Calculated properties

amorphous 5:1:3 indium-gallium-zinc oxide, Zn atom (bonded to 4 O; 3.56 Å from the defect) at interstitial H (charge +1; as a hydroxyl; nearest metals Zn at 2.2 Å, Ga at 2.5 Å, In at 2.7 Å, In at 2.7 Å and In at 2.7 Å) by r2SCAN meta-GGA (remark: such values missed their lab check; a learned potential made the glass; the structure isn't a minimum in HSE06) => quadrupole coupling C_Q of ⁶⁷Zn 17.3 MHz, field-gradient asymmetry η 0.84